Computed values

Crystal; Space group; Case; Method; Remark; Result
amorphous HfO₂/amorphous SiO₂ heterostructure; -; "Si atom (bonded to 4 O at 1.58 to 1.72 Å; 4.2 Å from the defect's centre; 0.9 Å into the amorphous SiO2 from the interface) at interstitial H (charge +1; 0.9 Å into the amorphous SiO2 from the interface) in a stack"; HSE06 ΔSCF; "atoms' shifts narrowly missed their lab check; one small model of the interface; the frozen core made Si's shifts 12% too large in test molecules"; Si 2p binding energy shift relative to the average inside the defect-free amorphous SiO₂ -0.06 eV
the reaction H2O* → OH* + H* on Ir(111) precovered with 7.8 Cl per nm²; -; 1.03 nm² cell; r²SCAN+rVV10//rev-vdW-DF2; "the same calculation in rev-vdW-DF2 missed its lab check on clean surfaces' barriers; the layer rearranges into a higher form than its reference, and a lower one may exist; the search may have missed a lower arrangement of the layer"; "reaction barrier measured from the adsorbed reactant 1.66 eV; reverse activation energy relative to the separately adsorbed products 0.36 eV; TS energy vs. gas-phase reactant 0.61 eV; transition-state destabilisation relative to the clean surface, both energies referenced to the gas (positive = less stable) 0.45 eV"
GaAl7N8; Cm; Ag on Al's site, an ordered alloy, on the 2a site with 4 N neighbours at a mean 1.90 Å; HSE06; -; "nearest-neighbor Ag-N distance (charge state -2) 2.23 Å; displacement of Ag from the lattice site in charge state -2 0.12 Å"
gaseous HO2; -; name: hydroperoxyl radical; G0W0@ωB97X-D3(BJ)//ωB97X-D3(BJ); not checked against measurements; "ionization energy of occupied level 7, counted from the highest, degenerate levels grouped 19.8 eV; ionization energy of occupied level 8, counted from the highest, degenerate levels grouped 27.0 eV; ionization energy of occupied level 9, counted from the highest, degenerate levels grouped 28.2 eV; ionization energy of occupied level 10, counted from the highest, degenerate levels grouped 36.7 eV; ionization energy of occupied level 11, counted from the highest, degenerate levels grouped 37.6 eV"
Ni(EtCp)2 adsorbed on Al-terminated NiAl(100); -; -; r²SCAN+rVV10//rev-vdW-DF2; the same calculation in rev-vdW-DF2 missed its lab check on binding energies; "harmonic Gibbs free energy of adsorption at 10 Pa and 200 °C -0.58 eV; harmonic Gibbs free energy of adsorption at 10 Pa and 300 °C -0.25 eV; harmonic Gibbs free energy of adsorption at 10 Pa and 400 °C 0.08 eV"
diamond-cubic Ge; Fd-3m; Hg on Ge's site, at the measured lattice, charge 0, spin 1, about C3v symmetry, nucleus: Ge with 3 Ge at 2.43 Å and 1 Hg at 2.50 Å, 2.5 Å from the atom with the most spin; DD-PBE0 on HSE06 geometries; "the ground state is unsure; probably depends on the cell's size; sensitive to the k-mesh; rough, as it's sensitive to the k-mesh; the isotropic part lacks core polarization"; "⁷³Ge Fermi contact hyperfine interaction 3.58 MHz; anisotropic ⁷³Ge hyperfine coupling constant b (A∥ = a + 2b) 0.20 MHz"
bixbyite indium oxide; -; oxygen–molybdenum defect pair (Oᵢ–Mo(In)), charge 0, spin 1/2, on the In site with 6 O at a mean 2.19 Å, about C1 symmetry, nucleus: In with 6 O at 2.12 to 2.22 Å, 3.32 Å from the atom with the most spin; r²SCAN on HSE06 geometries; the sign means little, as η is near 1; ¹¹⁵In nuclear quadrupole coupling constant -121 MHz
reaction Sc(acac)3* → Sc(CH3C(O)CHC(CH2)O)(acac)2* + H* on Sc/Si-terminated ScSi(010) (axes c < a < b); -; acac: acetylacetonate; harmonic transition-state theory on rev-vdW-DF2; this method missed its lab check on barriers; "log10 k_f(200 °C) in s⁻¹ 6.8; log10 k_f(300 °C) in s⁻¹ 7.9; log10 k_f(400 °C) in s⁻¹ 8.8; 300 °C reverse rate constant per site at unit coverages, log10(k/s⁻¹) 3.8; log10 of the reactive sticking probability at 300 °C 0.0"
θ-Al2O3; C2/m; Si on Al's site next to Si on Al's site, charge +1, spin 1/2, on the Al site with 4 O at a mean 1.77 Å and the Al site with 4 O at a mean 1.77 Å, about Cs symmetry, nucleus: Al with 6 O at 1.85 to 1.99 Å, 3.28 Å from the atom with the most spin, mean of 2 alike; HSE06; "this charge is never the stable one; the isotropic part lacks core polarization"; "a_iso(²⁷Al) 29.7 MHz; b(²⁷Al) = (A_∥ − A_iso)/2 1.67 MHz"
α-cristobalite SiO₂(101) with 4.9 Si-CH₃ per nm²; -; etch step (*O)3Si(CH3) + HF(g) → (*O)2SiF(CH3) + *OH (HF breaking the Si-O back bond), periodic slab with a lateral area of 1.63 nm²; r²SCAN+rVV10; "the saddle covers only a later part of the step; charges from the smooth valence density"; net charge of the gas-derived atoms at the transition state from Bader analysis -0.17 e
the gas-phase protolysis W(OH)2F4 + H2O → W(OH)3F3 + HF; -; -; transition-state theory with Eckart tunneling on r²SCAN-D4//ωB97X-D3(BJ); the same calculation in ωB97M-V missed its lab check on rates; "log₁₀ of the second-order rate constant (cm³ molecule⁻¹ s⁻¹) in the infinite-pressure limit at 100 °C -21.5; log₁₀ of the second-order rate constant (cm³ molecule⁻¹ s⁻¹) in the infinite-pressure limit at 200 °C -20.2; log₁₀ of the second-order rate constant (cm³ molecule⁻¹ s⁻¹) in the infinite-pressure limit at 300 °C -19.3; log₁₀ of the second-order rate constant (cm³ molecule⁻¹ s⁻¹) in the infinite-pressure limit at 400 °C -18.7"
wurtzite gallium nitride; -; vacancy–zinc defect pair (VN–ZnGa), spin state with total moment 0 μB for defect charge +2 and 1 μB for defect charge +1; HSE06; "one charge is never the lowest (negative U); from an extrapolated curve; such barriers missed their lab check, and real ones can be far lower"; classical activation energy for electron capture at charge +2, from the CC diagram 0.42 eV
diffusion of the O interstitial or interstitialcy in bulk rock-salt TiN; -; -; RPBE; not checked against measurements; migration barrier E_m 0.88 eV
Au_Ta in a-Ir₄₅Ta₅₅; -; avg. over sites; RPBE on r²SCAN geometries; "the same calculation in r2SCAN missed its lab check; a learned potential made the glass; only 1 site gave a value; sites were chosen for an easy hop of the host's atom"; vacancy-mechanism activation energy referenced to Ta self-diffusion, ΔE_m − E_b with E_b positive for attraction -0.64 eV
SiO₂ film on Si₃N₄; -; "Si atom (bonded to 3 N at 1.70 to 1.74 Å and 1 Br at 2.20 Å; bonded to the added Br; 2.0 Å into the amorphous Si3N4 from the interface) at a Si dangling bond (backed by three N) with added Br (charge 0; 2.6 Å into the amorphous Si3N4 from the interface) in a stack"; PBEsol ΔSCF on HSE06 geometries; "atoms' shifts narrowly missed their lab check; one small model of the interface; the frozen core made Si's shifts 12% too large in test molecules"; "E_B(Si 2p, with defect) − E_B(Si 2p, same atom without defect) 0.57 eV; initial-state component of the Si 2p CLS vs. the same atom in the defect-free cell 0.79 eV; Si 2p ΔBE, final-state part (with defect minus without, same atom) -0.22 eV"
amorphous InGaZnO₄ surface carrying 6.9 × 10¹⁴ OH/cm²; -; "band of the bend of OH bonded to two Zn (mixed with the bend of OH bonded to Ga; the higher in wavenumber of 2 such; one mode per cell) at the reacting site before the step O-H* + O-SiH3* → (O)2SiH2* + H2 (earlier: SiH3(NiPr2) binds at O-H and loses NiPr2 as HNiPr2), lateral cell size 1.2 nm²"; PBEsol; "not checked against measurements; one small patch, and a learned potential made the glass; rough, from few k-points"; IR intensity per cell summed over both in-plane directions 350 km/mol
gas-phase reaction of (1,3-butadiene)(cyclopentadienyl)rhodium with HCl to form Rh(CH₂CHCHCH₂)Cl and cyclopentadiene; -; -; CCSD(T)//ωB97X-D3(BJ); the same calculation in ωB97M-V missed its lab check on transition metals' reaction enthalpies; ΔH_rxn at 298 K 108.5 kJ mol⁻¹
slab of Si₀.₅Ge₀.₅(100) with OH and H bonded to the Si and Ge atoms of each dimer, respectively, on alternating sides of the row; -; etch step (*Ge)2(*GeH)Si(OH) + HF(g) → (*Ge)(*GeH)SiF(OH) + *GeH (HF breaking the Si-Ge back bond), at the silicon atom that originally has one 1.66 Å Si-O bond and 2.38, 2.39 and 2.46 Å Si-Ge bonds, losing the 2.38 Å bond, 1.22 nm² per cell; HSE06-D3(BJ)//r²SCAN+rVV10 with a ωB97M-V cluster correction; "r2SCAN+rVV10 missed its lab check on barriers; one random arrangement of the alloy"; "forward barrier from the adsorbed state 1.97 eV; TS energy relative to isolated reactants 1.31 eV; energy barrier for the reverse reaction 2.00 eV"
F-covered Rh(111) at a coverage of 5.4 F atoms/nm², starting from the clean surface; -; reaction HF(g) → F(surface) + 1/2 H2(g), lateral cell area of 0.75 nm²; rev-vdW-DF2//r²SCAN+rVV10; "r2SCAN+rVV10 missed its lab check; r2SCAN+rVV10's magnetism here may be an artefact"; mean ΔE_rxn from zero up to this coverage 0.18 eV
initially bare 4H-SiC(11-20), after adsorbing 29.8 F per nm²; -; removal of one surface atom as CF4(g), 1.07 nm² cell; RPBE//r²SCAN+rVV10; "not checked against measurements; a rebuilt layer, which a real surface needn't reach; an upper bound; not fully relaxed"; energy of removal at the most favourable site found, using surface ligands where any are needed 6.35 eV
BCl₃ on AlN(10-10) capped by one F per surface Al and one H per surface N; -; coverage 1.08 per nm², reacted: split into BFCl2 (with F from the surface, unbound) and Cl (on Al), 1 B-Cl bond opened; RPBE-D3//r²SCAN+rVV10; "not checked against measurements; other products may be lower"; E_ads for reactive adsorption from the gas phase (negative if exothermic) -0.64 eV
pristine Cu₂O(111); -; "Hf atom (in C13H17HfO; bonded to O and 10 C, and to O of the surface) of reacted Hf(MeCp)2Me(OMe) (split into C13H17HfO (on O) and CH3 (on Cu)), surface coverage 0.81 nm⁻²"; r²SCAN ΔSCF on r²SCAN+rVV10 geometries; "not checked against measurements; another termination may be more stable; the surface is metastable, as it has a lower form; includes a rearrangement of the slab; other products may be lower; less sure for a transition metal in a compound"; initial-state part of the Hf 4f7/2 shift (relative to Hf bonded to O and 11 C in gaseous Hf(MeCp)2Me(OMe)) 1.99 eV
3C-gallium phosphide; -; zinc–oxygen defect pair (ZnGa–OP), charge -1, spin 1/2, about Cs symmetry, nucleus: P with 4 Ga at 2.35 to 2.38 Å, 2.38 Å from the atom with the most spin, mean of 2 alike; r²SCAN on HSE06 geometries; this charge is never the stable one; atomic spin population (Voronoi partitioning) 0.059 electrons
the reaction Ru(acac)2(CO)2* → Ru(acac)(CO)2* + acac* on Ru(0001) precovered with 12.6 Si per nm²; -; 1.59 nm² cell, acac: acetylacetonate; rev-vdW-DF2; "this method missed its lab check on clean surfaces' barriers; the surface itself rearranges; an adsorbed state may be short-lived; the layer has a lower arrangement that the search missed; the search may have missed a lower arrangement of the layer; the path may rise further; only an estimate, as no saddle converged"; reaction barrier measured from the adsorbed reactant 0.84 eV